First-principles data

Formula	Case	Theory	Remark	Solution energy (taking up rock-salt BaO and giving off monoclinic HfO2) [eV per Ba]
a free-standing (001) film of 6 cation layers cut from polar orthorhombic (Pca21) HfO2	polar axis c, 1×2 cell, with 2 × (OH⁻ added on the positive face and H⁺ added on the negative face), doped with 1 Ba for Hf and 1 O vacancy per 52 Å² cell, dopants in the outermost cation layer at the polarization's negative face	PBEsol on r²SCAN+rVV10 geometries	not checked against measurements	-2.177